Computed values

cubic V6SnSb (space group Pm-3) by DFT (PBEsol) → formation energy per atom -0.2 eV per atom
monoclinic Sr2MgO2I2 (space group C2/m), (001) plane strained biaxially by +1% by hybrid DFT (HSE06) → calculated band gap 4.5 eV
Pt5SSe8Te (space group P3m1) by r2SCAN+D3(BJ) (remark: doubtful) → N(E) within ~0.4 eV of EF 0.266 states/eV per atom
cubic PbVO3 (space group Pm-3m) by mBEEF → optical reflectivity at a wavelength of 589 nm 24.29 %, real refractive index (589 nm) 2.900, extinction coefficient κ (λ = 589 nm) 0.334, real refractive index (193 nm) 2.093, extinction coefficient κ (λ = 193 nm) 1.653
tetragonal NdIrSb (space group I4_1md) by hybrid DFT (HSE06) → calculated band gap 0.0 eV
SrAuAs (space group P-6m2), +2.4% biaxial strain in the (0001) plane by DFT (r2SCAN) → cell volume per atom 26 Å³/atom
monoclinic Mg3Y4Co2 (space group P2/m) by hybrid DFT (HSE06) → calculated band gap 0.0 eV
CeSi2 (space group I41/amd), on the lattice of PuSi2 by DFT (r2SCAN) → calculated band gap 0.0 eV [measured: unstrained CeSi2 (ThSi2 type, I41/amd): band gap = 0 eV (a metal, no gap)]